{"formula": "cubic Sc4GeTe3", "sg": "No. 221", "xc": "MS-B86bl", "remark": "doubtful", "DOS within ~0.2 eV of EF [states/eV per atom]": 0.441}
{"formula": "tetragonal Sr2YO3F", "sg": "No. 129", "xc": "DFT-r2SCAN", "average electron effective mass [m0]": 0.45}
{"formula": "monoclinic Ti10TaNb", "sg": "No. 12", "xc": "DFT-r2SCAN", "minimum first-shell coordination distance d_min of Ta [angstrom]": 2.891, "longest center-to-vertex distance in the Ta coordination polyhedron [angstrom]": 2.940}
{"formula": "B4Al3Sb4As3", "sg": "Imm2", "xc": "PET-OMat-S (machine-learned potential)", "remark": "without LO-TO splitting", "highest phonon wavenumber at q = 0 (without LO–TO splitting) [cm⁻¹]": 589}
{"formula": "tetragonal Ru4PtGa5", "sg": "No. 123", "xc": "TM", "remark": "doubtful: it includes the strain energy of another functional's geometry", "ΔEf [eV atom⁻¹]": -0.5}
{"formula": "Al2BN2As", "sg": "P3m1", "xc": "DFT (LDA)", "DOS within ~0.4 eV of EF [states/eV per atom]": 0.099}
{"formula": "rhombohedral SrMgCu4Sn2", "sg": "No. 166", "xc": "DFT-r2SCAN", "density ρ [g/cm^3]": 6.566, "average distance from each atom to its closest neighbor [angstrom]": 2.667, "cell parameter a [angstrom]": 4.417, "cell parameter along the c axis [angstrom]": 27.10, "average Cu-site bond length (first coordination sphere) [angstrom]": 2.825}
{"formula": "monoclinic InAl2GaP3As", "sg": "No. 6", "xc": "r2SCAN+D3(BJ)", "calculated direct gap Eg,dir [eV]": 1.764}
{"formula": "trigonal SrMnSO6", "sg": "No. 149", "xc": "SCAN+rVV10", "average electron effective mass [m0]": 1.30}
{"formula": "RbCoC4O4", "sg": "I-4", "xc": "DFT-r2SCAN", "ΔEf [eV atom⁻¹]": -0.9}
{"formula": "tetragonal Ga5N4P", "sg": "No. 119", "case": "(001) biaxial strain, ε = +0.5%", "xc": "WC", "DOS within ~0.2 eV of EF [states/eV per atom]": 0.044}
{"formula": "orthorhombic BeHg3Se2Te2", "sg": "No. 35", "xc": "DFT-r2SCAN", "density ρ [g/cm^3]": 7.354, "average distance from each atom to its closest neighbor [angstrom]": 2.488, "cell parameter a [angstrom]": 8.661, "unit cell dimension b [angstrom]": 8.777, "cell parameter along the c axis [angstrom]": 6.083, "mean distance d_avg of the 4 nearest atoms from the Be site [angstrom]": 2.381}